First-principles data

Calculations on AlTa7N8(331) (space group #225) (2 N termination above 4 Ta and, on the other side, 2 N termination above AlTa3) with r2SCAN yield a mean surface energy of 1.95 J/m² and a mean tensile surface stress averaged over directions of 1.5 N/m. With r2SCAN+rVV10, we obtain for CuInGa4Se8(103) (space group #111) (Se termination above Se and Ga) a filled surface states above valence top of 0.19 eV and a tensile surface stress averaged over directions of 0.3 N/m. With DD-RSH-CAM, we obtain for a missing oxygen atom in huntite-type HoAl3(BO3)4 (crystallographic site 18f, atomic coordinates (0.03, 0.22, 0.19)) (remark: 4f levels left out) a transition level above valence band (+2/0) of 5.79 eV and a transition level below conduction band (+2/0) of 3.95 eV. Calculations on a missing strontium atom in SrCu2GeSe4 (space group #40) (under the most favorable growth conditions for the defect) with r2SCAN with HSE06 band edges (remark: further charges may be stable) yield a formation energy with Fermi level in mid gap of 0.78 eV. With HSE06, we obtain for the nitrogen-tin pair (N_As–Sn_Ga) in zinc-blende GaAs a binding energy (positive if they attract) (Fermi level at the valence band's top) of -0.04 eV, a binding energy (positive if they attract) (Fermi level at mid-gap) of -0.04 eV, a binding energy (positive if they attract) (Fermi level at the conduction band's bottom) of 0.50 eV and a binding energy (positive if they attract) (between neutral defects) of 0.28 eV. With r2SCAN+rVV10, we obtain for La4P2Se (space group #166) an energy of formation of -1.70 eV/atom. Calculations on a self-trapped hole (STH) in antifluorite K2PtCl6 with r2SCAN+rVV10 yield a trapping energy of 0.23 eV, a level above valence band of 0.59 eV and a distortion energy of 0.36 eV. With r2SCAN+rVV10, we obtain for the (100) surface of Ag2Te2S (space group C2/m) (ending in Te over Ag) a tensile surface stress averaged over directions of 0.4 N/m.